Computed values

r2SCAN predicts that SrMnCuGe2 in I-4m2 has a net magnetization of 0.00 μ_B/atom.

r2SCAN+rVV10 predicts that Ca5PoSe4 in I4/m, No. 87 has a CBM effective mass of 0.40 m₀.

r2SCAN+rVV10 predicts that Ga2SnSb in I-42d has an Im ε_inter at ħω = 0.5 eV of 22, an Im ε_inter at ħω = 0.75 eV of 14, an Im ε_inter at ħω = 1 eV of 14, an Im ε_inter at ħω = 1.25 eV of 11, an Im ε_inter at ħω = 1.5 eV of 5.5 and an Im ε_inter at ħω = 2 eV of 6.8.

r2SCAN predicts that Y5RhPd4 in P4/mmm, No. 123 has a volume of 21.1 Å³/atom.

r2SCAN+rVV10 shifted to the HSE06 gap predicts that Cs3Sc2Cl9 in R-3c, No. 167 has a threshold energy for direct absorption of 1 per micrometer of 5.56 eV, a computed absorption onset relative to the band gap of 0.16 eV, a threshold energy for direct absorption of 10 per micrometer of 5.61 eV, a direct absorption coefficient at 589 nm of 0.00 per μm and a maximum theoretical PV efficiency for a 0.5-micrometer-thick absorber (direct absorption only) of 0.0 %.

r2SCAN predicts that Zr2Ti5Co2Pd in P4/mbm, No. 127 has a reflectivity for light of wavelength 450 nm of 53 %, a reflectivity for light of wavelength 550 nm of 55 %, a reflectivity for light of wavelength 633 nm of 57 % and a reflectivity for light of wavelength 650 nm of 57 %.

r2SCAN+rVV10 gives C4H7ClN2Na2O4S in Imma a mean net atomic charge of Na from Bader analysis of 0.89 e, a mean net atomic charge of C from Bader analysis of 0.83 e, a mean net atomic charge of O from Bader analysis of -1.29 e, a mean net atomic charge of N from Bader analysis of -1.33 e, a mean net atomic charge of H from Bader analysis of 0.50 e and a mean net atomic charge of S from Bader analysis of -0.01 e.

r2SCAN predicts that Sc6ZrIn in P4/mmm, No. 123 has a Drude plasma frequency of 1.66 eV, an RMS Fermi velocity of 1.70 ×10⁵ m/s, a ρ_0 × λ of 32.0 ×10⁻¹⁶ Ω m², a plasma frequency along the direction where it is lowest of 1.60 eV, a plasma frequency along the direction where it is highest of 1.69 eV and a best-axis ρλ of 31.0 ×10⁻¹⁶ Ω m².